compound & space group & case & theory & lowest ω_opt(Γ) (< 0 if imaginary) [1/cm] \\
\hline
KLaHf₂Se₆ & P4/mmm, tetragonal & - & MACE-MPA-0 (machine-learned potential) & -62.08 \\
W₃TaFe₈ & P3m1, trigonal & - & SevenNet-0 (machine-learned potential) & 79.48 \\
LiInSe₂ (lithium indium diselenide) & P4̄m2, tetragonal & - & optB88-vdW & 66.01 \\
HfZr₃O₈ & I4̄2m, tetragonal & - & r²SCAN & 72.90 \\
γ-titanium monohydride & P4₂/mmc, tetragonal & -1.2% biaxial strain in the (001) plane & MACE-MPA-0 (machine-learned potential) & 173.1 \\
Na₂ZrWS₄ & P6̄m2, hexagonal & - & PET-OMAD-S (machine-learned potential) & 41.27 \\
PdAu₂In₃ & R3m, rhombohedral & - & PET-MAD-S 1.6 (machine-learned potential) & 29.63 \\
PbZnSSe & P3m1, trigonal & - & PET-MAD-S 1.6 (machine-learned potential) & 25.55 \\